Calculated properties

| crystal | system | functional | remark | result |
|---|---|---|---|---|
| non-crystalline Al2O3 with 7.2 surface OH groups per square nanometer | reaction [C6H5N]H* + MoO2(acac)2 → [C6H5N]MoO2(acac)* + Hacac (MoO2(acac)2 = bis(acetylacetonato)dioxomolybdenum) at a full inhibitor layer of aniline (bound by aniline + OH* → C6H6N* + H2O; 4.5 per nm²), 1.11 nm² cell, gas at 10 Pa | transition-state theory on rev-vdW-DF2//r2SCAN+rVV10 | not checked against measurements; crowded by its periodic images; from a constrained structure, not a true saddle; one patch of a glass that a learned potential made; the slab has a lower form; with estimated vibrations | activation energy of the reaction from the adsorbed state, from the local Arrhenius slope at 250 °C 4.77 eV; common logarithm of the forward reaction rate coefficient (per second, from the adsorbed state) at 250 °C -35.8 |
| disordered RuO2 layer on Ru(0001), with 3.8 OH per nm² (a model of ruthenium's native oxide) | inhibitor layer of butylphosphonic acid (bound by BuPO3H2 + OH* → PC4H10O3* + H2O), 1.57 nm² cell | r2SCAN+rVV10 | this method missed its lab check on layers' densities and losses; one patch of a glass that a learned potential made; sensitive to the site | reaction energy per molecule for raising the grafting density from 0 to 0.6 nm⁻² -1.86 eV |
| bare (110) face of tungsten | reaction Hf(NEtMe)4 → C12H31HfN4* + H* (by C-H scission; Hf(NEtMe)4 = tetrakis(ethylmethylamido)hafnium) at a full inhibitor layer of butanethiol (bound by BuSH → C4H9S* + ½ H2; 6.1 per nm²), less one molecule per cell,, 1.48 nm² cell, gas at 10 Pa | transition-state theory on optB88-vdW//r2SCAN+rVV10 | not checked against measurements; a higher saddle may lie on the way; the reference layer relaxed to a lower form; with estimated vibrations | activation energy of the reaction from the adsorbed state, from the local Arrhenius slope at 250 °C 2.31 eV; common logarithm of the forward reaction rate coefficient (per second, from the adsorbed state) at 250 °C -12.8; log10 of the reverse rate constant in s⁻¹ at 250 °C 8.6; log10 of the reaction probability per impingement at T = 250 °C -25.0 |
| bare Pt(111) | reaction MoO2Cl2 → MoO2Cl* + Cl* at a full inhibitor layer of butylphosphonic acid (bound by BuPO3H2 → PC4H10O3* + ½ H2; 4.8 per nm²), 1.67 nm² cell | r2SCAN+rVV10 | not checked against measurements | reaction energy to the adsorbed products, relative to the separated reactants -0.33 eV |
| bare (111) face of rhodium | MoCl5 adsorbed on a full inhibitor layer of (dimethylamino)trimethylsilane (bound by SiMe3(NMe2) → SiC5H14N* + ½ H2; 2.0 per nm²), less one molecule per cell,, 0.99 nm² cell | r2SCAN+rVV10 | r2SCAN+rVV10's magnetism here may be an artefact | minimum interatomic distance between Cl of the adsorbed molecule and Rh of the substrate surface 2.35 Å; minimum interatomic distance between Mo of the adsorbed molecule and Rh of the substrate surface 2.43 Å; z-position of the precursor Mo relative to the top heavy atom of the undisturbed layer -2.7 Å; Bader net charge of the adsorbate -0.95 e |
| amorphous Si3N4 with 4.3 NH2 and 4.3 NH per nm² | MoO2Cl2 adsorbed on a full inhibitor layer of octylphosphonic acid (bound by OctPO3H2 + NH2* → PC8H18O3* + NH3; 4.3 per nm²), less one molecule per cell,, 1.16 nm² cell | transition-state theory on ωB97M-V//r2SCAN+rVV10 | not checked against measurements; one patch of a glass that a learned potential made; the reference layer relaxed to a lower form; the slab has a lower form; with estimated vibrations | base-10 logarithm of the rate constant for desorption of the intact molecule in s⁻¹ at 250 °C 12.1; base-10 logarithm of the rate constant for desorption of the intact molecule in s⁻¹ at 400 °C 13.1 |
| bare (0001) face of ruthenium | reaction [C12H28NSi]* + HfCl4 → Cl* + [C12H28NSi]HfCl3* at a full inhibitor layer of (dimethylamino)dimethyl(octyl)silane (bound by SiMe2(nOct)(NMe2) → SiC12H28N* + ½ H2; 1.9 per nm²), less one molecule per cell,, 1.57 nm² cell | optB88-vdW//r2SCAN+rVV10 | not checked against measurements; the reference layer relaxed to a lower form | reaction energy to the adsorbed products, relative to the separated reactants -0.33 eV |
| hydroxylated monoclinic ZrO2(-111), with 4.5 bridging OH per nm² | reaction [C2H5O]* + MoCl5 → Cl* + [C2H5O]MoCl4 at a full inhibitor layer of ethanol (bound by EtOH + OH* → C2H5O* + H2O; 4.5 per nm²), less one molecule per cell,, 1.33 nm² cell | HSE06-D3(BJ)//r2SCAN+rVV10 | not checked against measurements | reaction energy from the separated reactants to the separated products -0.89 eV |
| hydroxylated wurtzite ZnO(0001), with 5.6 bridging OH per nm² | reaction O-H* + Ru(EtCp)2 → O-Ru(EtCp)* + EtCpH (Ru(EtCp)2 = bis(ethylcyclopentadienyl)ruthenium), 1.08 nm² cell | optB88-vdW//r2SCAN+rVV10 | r2SCAN+rVV10 missed its lab check on barriers; a higher saddle may lie on the way; the polar slab has an unscreened field | ΔE‡ (from the adsorbed state) 1.80 eV; transition-state energy referenced to the reactants at infinite separation 0.60 eV |
| bare Cu(111) | reaction Ru(dmpd)2 → Ru(dmpd)* + dmpd* (Ru(dmpd)2 = bis(2,4-dimethylpentadienyl)ruthenium) at a full inhibitor layer of aniline (bound by aniline → C6H6N* + ½ H2; 5.4 per nm²), 1.48 nm² cell, gas at 10 Pa | transition-state theory on rev-vdW-DF2//r2SCAN+rVV10 | not checked against measurements; a surface atom is drawn up, over an unknown barrier; from a constrained structure, not a true saddle; the final products' energy is unknown; with estimated vibrations | log10(r_net / s⁻¹) per site at 150 °C, competing reactions neglected -34.7; log10(r_net / s⁻¹) per site at 250 °C, competing reactions neglected -28.2; log10(r_net / s⁻¹) per site at 350 °C, competing reactions neglected -23.8 |
| non-crystalline HfO2 with 6.7 surface OH groups per square nanometer | reaction [C4H9S]* + ZrCl4 → Cl* + [C4H9S]ZrCl3 at a full inhibitor layer of butanethiol (bound by BuSH + OH* → C4H9S* + H2O; 3.3 per nm²), less one molecule per cell,, 1.19 nm² cell, gas at 10 Pa | transition-state theory on r2SCAN+rVV10 | not checked against measurements; from a constrained structure, not a true saddle; one patch of a glass that a learned potential made; with estimated vibrations | log10(ν / s⁻¹) of the reaction out of the adsorbed state at 250 °C 13.1; common logarithm of the forward reaction rate coefficient (per second, from the adsorbed state) at 250 °C 7.9 |
| methylated amorphous SiO2 (a model of SiOCH), with 2.8 Si-CH3 and 1.4 OH per nm² | reaction CoCp(CO)2 → Co(C5H5)(CO)* + CO (CoCp(CO)2 = dicarbonyl(cyclopentadienyl)cobalt) at a full inhibitor layer of acetic acid (bound by AcOH + OH* → C2H3O2* + H2O; 0.7 per nm²), 1.45 nm² cell, gas at 10 Pa | transition-state theory on ωB97M-V//r2SCAN+rVV10 | not checked against measurements; one patch of a glass that a learned potential made; the slab may have a lower form; with estimated vibrations | log10 of the first-order rate constant for desorption of the gaseous product in s⁻¹ at 250 °C 13.0 |
| 2×1-reconstructed Si(100) with both atoms of each dimer terminated by one H apiece | reaction Si-H* + Ru(acac)2(CO)2 → Si-Ru(acac)(CO)2* + Hacac (Ru(acac)2(CO)2 = bis(acetylacetonato)dicarbonylruthenium), 2.36 nm² cell, gas at 10 Pa | transition-state theory on optB88-vdW//r2SCAN+rVV10 | r2SCAN+rVV10 missed its lab check on sticking probabilities; the saddle may be that of another motion | log10(r_net / s⁻¹) per site at 150 °C, competing reactions neglected -10.6; log10(r_net / s⁻¹) per site at 250 °C, competing reactions neglected -8.9; log10(r_net / s⁻¹) per site at 350 °C, competing reactions neglected -7.8; log10(r_net / s⁻¹) per site at 450 °C, competing reactions neglected -6.9 |
| AlN(0001), with NH2 on three in four of the top Al atoms and NH3 on the rest, carrying the product of Ru(chd)(CO)3 → Ru(chd)(CO)2* + CO | reaction Ru(chd)(CO)2* + H2 → Ru(chd)(CO)(H2)* + CO (with further changes of bonds), 1.00 nm² cell | optB88-vdW//r2SCAN+rVV10 | not checked against measurements; a higher saddle may lie on the way; other bonds change too; the ligand could probably leave far faster unaided; the polar slab has an unscreened field; the reference surface relaxed to a lower form; the saddle may be that of another motion; the surface rearranged as it relaxed | maximum barrier from a local minimum on the reaction path 2.51 eV |
| amorphous TiO2 with 4.1 OH per nm² after the reaction O-H* + MoO2(acac)2 → O-MoO2(acac)* + Hacac | H2 adsorbed, 1.46 nm² cell, gas at 10 Pa | transition-state theory on rev-vdW-DF2//r2SCAN+rVV10 | not checked against measurements; one patch of a glass that a learned potential made; the precursor's own reaction is doubtful | lg θeq for molecular adsorption at 250 °C, with no reactions considered -8.4 |
| bare (0001) face of cobalt | reaction MoO2Cl2 → MoOCl2* + O* at a full inhibitor layer of butylphosphonic acid (bound by BuPO3H2 → PC4H10O3* + ½ H2; 5.4 per nm²), 1.47 nm² cell, gas at 10 Pa | transition-state theory on optB88-vdW//r2SCAN+rVV10 | not checked against measurements; a higher saddle may lie on the way; an unconfirmed saddle; the inhibitors move aside, over an unknown barrier; the product can fall back, so it assumes a further step that takes 1 s; the top may be a constrained point on the way into the layer; with estimated vibrations | log10(r_net / s⁻¹) per site at 250 °C, competing reactions neglected -39.5; log10(r_net / s⁻¹) per site at 400 °C, competing reactions neglected -30.7; log10(r_net / s⁻¹) per site at 550 °C, competing reactions neglected -25.2 |
| GaN(0001) surface terminated by OH on three quarters of the top Ga and by H2O on the remaining quarter | RuO4 adsorbed, 1.05 nm² cell, gas at 10 Pa | transition-state theory on r2SCAN+rVV10 | not checked against measurements; the polar slab has an unscreened field; the slab has a lower form | lg θeq for molecular adsorption at 250 °C, with no reactions considered -7.8 |
| pristine (100) surface of TiN | reaction CH3O3S* + H2 → MeSO3H + H* at a full inhibitor layer of methanesulfonic acid (bound by MeSO3H → CH3SO3* + ½ H2; 5.6 per nm²), 1.78 nm² cell, gas at 10 Pa | transition-state theory on optB88-vdW//r2SCAN+rVV10 | r2SCAN+rVV10 missed its lab check on layers' densities and losses | log10(r_net / s⁻¹) per site at 150 °C, competing reactions neglected -30.4; log10(r_net / s⁻¹) per site at 250 °C, competing reactions neglected -23.1; log10(r_net / s⁻¹) per site at 350 °C, competing reactions neglected -18.7; log10(r_net / s⁻¹) per site at 450 °C, competing reactions neglected -15.7 |
| Si0.5Ge0.5(100) with Si-OH and Ge-H on every dimer, zigzagging between the two sides of the row | RuO4 adsorbed, 1.22 nm² cell, gas at 10 Pa | transition-state theory on r2SCAN+rVV10 | not checked against measurements; a lower, reacted state exists; an electron probably moves on adsorption; one random arrangement of the alloy | lg θeq for molecular adsorption at 250 °C, with no reactions considered -4.6 |
| wurtzite-type CoO(0001) surface with a bridging OH coverage of 5.7 nm⁻² (model of the native oxide of Co) | reaction Ru(tmm)(CO)3 → Ru(tmm)(CO)2* + CO (Ru(tmm)(CO)3 = tricarbonyl(trimethylenemethane)ruthenium) at a full inhibitor layer of 3-hexyne (bound by hexyne + H* → C6H11*; 2.8 per nm²), less one molecule per cell,, 1.40 nm² cell, gas at 10 Pa | transition-state theory on r2SCAN+rVV10 | not checked against measurements; an unconfirmed saddle; with estimated vibrations | log10(r_net / s⁻¹) per site at 150 °C, competing reactions neglected -13.4; log10(r_net / s⁻¹) per site at 250 °C, competing reactions neglected -11.0; log10(r_net / s⁻¹) per site at 350 °C, competing reactions neglected -9.3 |
| Si(100)-(2×1), with one H on each dimer atom versus amorphous SiO2 with 4.1 OH per nm² | initial uptake of bis(acetylacetonato)dicarbonylruthenium with no inhibitor, precursor at 10 Pa | transition-state theory on rev-vdW-DF2//r2SCAN+rVV10 (no better than guessing on published processes) | this method missed its lab check on sticking probabilities; first steps on ideal surfaces, not a film's selectivity; one patch of a glass that a learned potential made; the limits are for a further step that takes 1 s or no time; the slab has a lower form; this approach missed its lab check on selectivity; uptake on H-terminated Si may be too low; uptake on SiO2 is rough | lower limit of log₁₀[r_uptake(H-terminated Si)/r_uptake(SiO2)] at 150 °C -11.0; log₁₀ of the H-terminated Si to SiO2 uptake-rate ratio at 150 °C (upper limit) -5.1 |
| adsorbate-free (010) face of NiSi (Miller indices referred to the Pnma cell with b shortest) | reaction [C4H9S]* + Ru(tmm)(CO)3 → [C4H9S]Ru(tmm)(CO)2* + CO (Ru(tmm)(CO)3 = tricarbonyl(trimethylenemethane)ruthenium) at a full inhibitor layer of butanethiol (bound by BuSH → C4H9S* + H*; 4.4 per nm²), less one molecule per cell,, 1.13 nm² cell | optB88-vdW//r2SCAN+rVV10 | not checked against measurements; a spectator ligand has slipped on or left its metal; from a constrained structure, not a true saddle; the products lie above the transition state; the reference layer relaxed to a lower form; the slab has a lower form | transition-state energy referenced to the reactants at infinite separation 1.93 eV |
| a-MoO3 (4.1 OH nm⁻²), modelling the native oxide of molybdenum, bearing the surface product of O-H* + MoO2Br2 → O-MoO2Br* + HBr | H2 adsorbed, 1.46 nm² cell | transition-state theory on HSE06-D3(BJ)//r2SCAN+rVV10 | not checked against measurements; one patch of a glass that a learned potential made; the precursor's own reaction is doubtful | Arrhenius E_des for intact molecular desorption at 250 °C 0.00 eV; base-10 logarithm of the rate constant for desorption of the intact molecule in s⁻¹ at 150 °C 12.0; base-10 logarithm of the rate constant for desorption of the intact molecule in s⁻¹ at 250 °C 12.1; base-10 logarithm of the rate constant for desorption of the intact molecule in s⁻¹ at 350 °C 12.1; base-10 logarithm of the rate constant for desorption of the intact molecule in s⁻¹ at 450 °C 12.0 |
| amorphous Ta2O5 with 4.7 OH per nm², carrying the product of O-H* + MoOCl4 → O-MoOCl3* + HCl | reaction MoOCl3* + H2 → MoHOCl2* + HCl, 1.27 nm² cell | HSE06-D3(BJ)//r2SCAN+rVV10 | not checked against measurements; a lower path may exist; one patch of a glass that a learned potential made; the precursor's own reaction is doubtful; the slab has a lower form | ΔE‡ (from the adsorbed state) 1.06 eV; transition-state energy referenced to the reactants at infinite separation 0.95 eV |
| bare WC(0001), ending in W versus amorphous SiO2 with 4.1 OH per nm² | initial uptake of tricarbonyl(trimethylenemethane)ruthenium with no inhibitor, precursor at 10 Pa | transition-state theory on rev-vdW-DF2//r2SCAN+rVV10 (no better than guessing on published processes) | this method missed its lab check on sticking probabilities; first steps on ideal surfaces, not a film's selectivity; one patch of a glass that a learned potential made; the limits are for a further step that takes 1 s or no time; the reference surface relaxed to a lower form; the slab has a lower form; this approach missed its lab check on selectivity; uptake on WC(0001) may be too high | lower limit of the base-10 logarithm of the rate of uptake on WC(0001) relative to that on SiO2 at 250 °C 7.9; lower limit of the base-10 logarithm of the rate of uptake on WC(0001) relative to that on SiO2 at 350 °C 7.5; upper bound on log10(r_WC(0001)/r_SiO2) at 250 °C 10.3; upper bound on log10(r_WC(0001)/r_SiO2) at 350 °C 11.6 |
| bare (110) face of tantalum | reaction Hf(NMe2)4 → C8H23HfN4* + H* (by C-H scission; Hf(NMe2)4 = tetrakis(dimethylamido)hafnium), 1.23 nm² cell | r2SCAN+rVV10 | - | dTS(C–H) of the bond cleaved in the reaction 1.44 Å; lower limit of the transition-state imaginary frequency 1097 cm-1; ZPE correction to the transition-state energy, relative to the separated reactants -0.12 eV |
| bare (110) face of molybdenum | MoO2Cl2 adsorbed on a full inhibitor layer of pinacolborane (bound by HBpin → BC6H12O2* + ½ H2; 2.6 per nm²), less one molecule per cell,, 1.54 nm² cell | transition-state theory on optB88-vdW//r2SCAN+rVV10 | not checked against measurements; with estimated vibrations | Arrhenius E_des for intact molecular desorption at 400 °C 5.18 eV; base-10 logarithm of the rate constant for desorption of the intact molecule in s⁻¹ at 250 °C -31.8; base-10 logarithm of the rate constant for desorption of the intact molecule in s⁻¹ at 400 °C -20.6; base-10 logarithm of the rate constant for desorption of the intact molecule in s⁻¹ at 550 °C -13.6 |
| bare β-Mo2N(001) | reaction SiMe3(NMe2) → C5H14NSi* + H* (by C-H scission, on the surface's metal atoms; SiMe3(NMe2) = (dimethylamino)trimethylsilane), 1.44 nm² cell, gas at 10 Pa | transition-state theory on r2SCAN+rVV10 | this method missed its lab check on sticking probabilities; assumes that the H is carried off; r2SCAN+rVV10's magnetism here may be an artefact; the slab has a lower form | log10(r_net / s⁻¹) per site at 150 °C, competing reactions neglected 4.4; log10(r_net / s⁻¹) per site at 250 °C, competing reactions neglected 4.3; log10(r_net / s⁻¹) per site at 350 °C, competing reactions neglected 4.3; log10(r_net / s⁻¹) per site at 450 °C, competing reactions neglected 4.1 |